First-principles data

Formula; Case; Functional; Remark; Result
clean NiAl(110); ordered monolayer of the phosphonic acid C11H26NO3P (R-PO(OH)2 → RPO3H* + ½ H2, R = 11-aminoundecyl), packing density 3.46 molecules/nm², 2 per supercell; rev-vdW-DF2; "this kind of calculation missed its lab check; such tilts were far too large"; mean tilt of the tails from the surface normal 49 degrees
In-Zn-O in the amorphous phase (In:Zn at. ratio 1:2); "O atom (bonded to 2 In and 2 Zn; 3.64 Å from the defect) at interstitial H (charge -1; as H on metal; nearest metals Zn at 1.6 Å, Zn at 1.7 Å, In at 2.8 Å, Zn at 2.8 Å and Zn at 3.3 Å)"; HSE06 on r2SCAN geometries; "such values missed their lab check; a learned potential made the glass; usually not the lowest form at this charge"; quadrupole coupling C_Q of ¹⁷O -1.79 MHz